Simulation summary

r2SCAN meta-GGA predicts that Hf6CuAg5 in Cmm2 has a density of states within about 0.4 eV of the Fermi level of 0.486 states/eV per atom, a highest zone-centre vibration of the computed cell of 169.2 cm⁻¹ and an energy of mixing from HfCu and HfAg in the P4/nmm structure of 13.15 meV/atom.